formula  symmetry  case  theory  remark  result  lab value
rhombohedral YSc2AlN4  R-3m  at 9 GPa  PET-OMat-S (machine-learned potential)  without LO-TO splitting  highest-frequency Γ mode without LO–TO splitting 677 1/cm  -
cubic Ba2AlNbO6 (barium aluminum niobate)  Fm-3m  -  r²SCAN  -  cell volume per atom 12.7 Å³/atom  -
monoclinic Ga4Te3SSe2  Cm  -  HSE06  -  computed band gap Eg 1.45 eV  -
Ru4NiPt3P4  P-43m  -  SevenNet-0 (machine-learned potential)  -  E_form -0.48 eV atom⁻¹  -
Sc2PbSnO6  R-3  -  r²SCAN  -  electron effective mass 0.90 m0  -
tetragonal NiNbAl2  P4/mmm  -  r²SCAN  -  ab-plane ρ × λ 12.00 10⁻¹⁶ Ω m²; (ρλ)_c 10.57 10⁻¹⁶ Ω m²  -
orthorhombic YCoIn2  Cmcm  -  PET-OMat-S (machine-learned potential)  -  θD from the mean sound velocity 230.1 K  -
Lu2Zr2Se7  Fd-3m  -  PBEsol  -  lowest ω_opt(Γ) (< 0 if imaginary) -87.75 1/cm  -
hexagonal TaZn5  P-62m  in the unit cell of TaAu5  r²SCAN  -  mean distance to the closest neighbouring atom 2.832 Å; Zn-site bond length averaged over the 12 nearest neighbours 2.908 Å  -
orthorhombic SrAuCuSi2  F222  -  HSE06  -  cell volume per atom 18.7 Å³/atom  -
tetragonal Ag2GaBSe4  I-4  -  PBEsol  -  cell volume per atom 21.4 Å³/atom  -
MoReSi  P-62m  -  r²SCAN  -  mean density of states in a window of roughly ±0.2 eV centred on EF 0.501 states/eV per atom  -
beta-gallium(III) nitride  -  [110], [001] shear strain component = +4.5%  DD-r2SCANH+SOC  -  computed smallest valence-to-conduction band gap at the same k-point 3.286 eV  unstrained GaN (zincblende, F-43m): band gap = 3.3 eV (0 K, direct)
Ge9C  R3m  -  GFN1-xTB (tight binding)  -  cell volume per atom 22.0 Å³/atom  -
orthorhombic PbSeS  Ima2  -  r²SCAN  -  frequency of the highest optical mode at Γ in the computed cell 385.2 1/cm  -
cubic Cs2LiAlCl6  Fm-3m  -  PBEsol  -  static dielectric constant ε0 16.2  -
tetragonal EuCuGe3  I4mm  -  MACE-MPA-0 (machine-learned potential)  -  E_form -0.36 eV atom⁻¹  -
orthorhombic PdPtAu2Cu2In2  C222  -  r²SCAN  -  cell volume per atom 16.0 Å³/atom  -
hexagonal RbZnAs  P-6m2  -  HSE06  doubtful: it includes the strain energy of another functional's geometry  E_form -0.52 eV atom⁻¹  -
triclinic CuAgAl2Se2Te2  P1  -  HISS  -  computed smallest valence-to-conduction band gap at the same k-point 2.631 eV  -
MgZn5S4Se2  P3m1  -  LDA  -  electron effective mass 0.15 m0  -
orthorhombic VIr  -  uniaxial strain ∥ [010]: +1.2%  PET-OMat-S (machine-learned potential)  -  lowest ω_opt(Γ) (< 0 if imaginary) 104.2 1/cm  -
Mg2Zn2Se3Te  C2  on the lattice of Cd2Zn2Se3Te  r²SCAN  without LO-TO splitting  highest-frequency Γ mode without LO–TO splitting 274 1/cm  -
W2Mo2S7Se  P3m1  +1.5% biaxial strain in the (0001) plane, other dimensions held  GFN1-xTB (tight binding)  doubtful: it relaxed to a cell whose proportions differ from the given one's by over 8%  computed band gap Eg 0.33 eV  -